Computed values

With r²SCAN, we obtain for Al2 B28 Mg1 in Cm a ∂E_g/∂p of -6.4 meV/GPa, a computed volumetric deformation potential of the energy gap of 1.20 eV, a computed direct band gap deformation potential ∂E_g,dir/∂ln V of 1.56 eV and a bulk modulus under hydrostatic loading of 187 GPa. Calculations on Cd1 Pb1 S2 in R-3m with r²SCAN yield an electron occupation of the 6s subshell per lead atom of 2.0, a centre of gravity of the occupied Pb 6s states with respect to the top of the valence band of -7.28 eV, an electron occupation of the 6p subshell per lead atom of 1.5, an electron occupation of the 4d subshell per cadmium atom of 10, a centre of gravity of the occupied Cd 4d states with respect to the top of the valence band of -8.43 eV and an electron occupation of the 3p subshell per sulfur atom of 4.9. Calculations on Al1 Mo1 W3 in C2/m with r²SCAN yield a CIELAB lightness of 81, a CIELAB a* of -1, a CIELAB yellow-blue coordinate b* of 1 and a C*_ab of 2. With r²SCAN+rVV10 shifted to the HSE06 gap, we obtain for BaAl2Te4 in Cccm a refractive index along the a axis at 589 nm of 2.85, a refractive index at 589 nm for light polarized along b of 2.65 and a refractive index at 589 nm for light polarized along c of 2.65. Calculations on Pd3 Si4 Y2 Zn1 in P-4m2 with r²SCAN yield a N_4d(E_F) of Y in states/(eV·Y atom) of 0.44, a N_4d(E_F) of Pd in states/(eV·Pd atom) of 0.15, a N_3d(E_F) of Zn in states/(eV·Zn atom) of 0.013 and a N_3p(E_F) of Si in states/(eV·Si atom) of 0.27. With r²SCAN, we obtain for MnAuZn2 in I-4m2 a minimum gold–zinc bond distance d_min of 2.73 angstrom, a minimum manganese–gold bond distance d_min of 2.73 angstrom and a minimum manganese–zinc bond distance d_min of 2.73 angstrom. Calculations on Ba1 In1 Nb1 O5 in C2/c with r²SCAN yield a convex hull distance ΔE_hull of 108 meV/atom, an E_coh of 5.79 eV/atom and a calculated density of 5.62 g/cm^3. With HSE, we obtain for S12 Si3 Tb4 in P2₁/c (remark: 4f levels left out) a computed electronic band gap of 3.3 eV. With r²SCAN, we obtain for C1 Dy1 N2 O2 Tm1 in P3m1 a minimum carbon–nitrogen bond distance d_min of 1.23 angstrom, a minimum thulium–oxygen bond distance d_min of 2.19 angstrom and a minimum dysprosium–oxygen bond distance d_min of 2.21 angstrom. Calculations on Mn1 Se5 Zn4 in P3m1 with r²SCAN yield an average Bader volume of Zn of 14.7 Å^3, an average Bader volume of Mn of 15.1 Å^3 and an average Bader volume of Se of 31.6 Å^3. Calculations on Ag1 Mg4 Sc5 in P4/mmm with r²SCAN yield a N_3d(E_F) of Sc in states/(eV·Sc atom) of 1.23 and a N_4d(E_F) of Ag in states/(eV·Ag atom) of 0.064. Calculations on Ag1 Ni2 Pt3 in P4/mmm with r²SCAN yield a bulk elastic modulus of 203 GPa. With r²SCAN, we obtain for MgRh6As4 in P-6m2 (remark: metallic, and in good metals electrons carry most of the heat) an electronic contribution to the thermal conductivity at 300 K (Wiedemann–Franz law) of 9.4 W/(m·K), a bulk-to-shear modulus ratio of 3.37, a longitudinal speed of sound of 5.33 km s⁻¹, a transverse sound velocity of 2.46 km s⁻¹, a Debye velocity of 2.77 km s⁻¹, a Debye temperature of 333 K and a κ_min of 0.93 W/(m·K). With r²SCAN shifted to the HSE06 gap, we obtain for Co1 In1 S3 Zr1 in Cmcm a RI (long-wavelength limit) of 3.40, a high-frequency dielectric constant of 11.6, an index of refraction n for 589 nm light of 3.92, a birefringence Δn at long wavelengths of 0.488, a birefringence at 589 nm of 0.285 and a direct absorption edge (α = 1 μm⁻¹) of 1.29 eV. With r²SCAN with spin–orbit coupling, we obtain for AgZn2AlSe4 in I-42m a spin-orbit split-off energy of 0.25 eV, a VB spin splitting of 12 meV, a linear spin-splitting coefficient for holes of 0.25 eV Å and a conduction band spin-splitting energy of 0.00 meV. With r²SCAN, we obtain for Au1 La3 S7 Si1 in P6₃ a r2SCAN band gap without spin-orbit coupling of 1.99 eV. With r²SCAN+rVV10, we obtain for BaTeO₃ (barium tellurite) in P2₁/c a hole eff. mass (26° from [101]) of 4.4 m_e, a hole effective mass along the b axis of 4.8 m_e and a hole eff. mass (7° from [10−1]) of 21 m_e. With r²SCAN+U, we obtain for F4 Pu1 Tl1 in P4/mmm a convex hull distance ΔE_hull of 32 meV/atom and a calculated density of 8.15 g/cm^3. With r²SCAN, we obtain for rhombohedral boron carbide in R-3m an electron occupation of the 2p subshell per boron atom of 2.3, a centre of gravity of the occupied B 2p states with respect to the top of the valence band of -4.52 eV, an electron occupation of the 2p subshell per carbon atom of 2.9 and a centre of gravity of the occupied C 2p states with respect to the top of the valence band of -6.34 eV. Calculations on the 237Np Mössbauer spectrum of Rb3Ba2NpSe6 in C2/m with r²SCAN+rVV10 yield a Np isomer shift relative to NpAl₂ of -12 mm/s. Calculations on Bi1 La4 S1 Se2 in Imma with r²SCAN+rVV10 yield a density of states at the Fermi energy of 0.51 per eV per atom. Calculations on Cu4 Pd7 Rh1 in P-1 with r²SCAN yield a minimum palladium–copper bond distance d_min of 2.61 angstrom and a minimum rhodium–palladium bond distance d_min of 2.68 angstrom. With r²SCAN+rVV10, we obtain for Ba2 Sc1 Te5 Y1 in Cmc2₁ a volume of 36 Å3/atom. With r²SCAN, we obtain for U3Ni5Al19 in Cmcm a calculated density of 5.80 g/cm^3.